DFT-r2SCAN run on Lu2Ni3MnGe4 (space group P-4m2) (remark: doubtful) finished: formation energy from the elements = -0.62 eV per atom
SevenNet-l3i5 (machine-learned potential) run on VSn2 (space group P6_422) finished: formation energy from the elements = 0.23 eV per atom